MoO2Br2* + Zn* → MoO2Br* + ZnBr* over Mo(110) at an Zn precoverage of 14.3 per nm², 1.12 nm² cell by rev-vdW-DF2 => transition-state Mo–Br bond length for the bond being broken 3.48 Å, transition-state Br–Zn distance for the bond being formed 2.67 Å, net Bader charge of the adsorbate at the transition state -0.81 e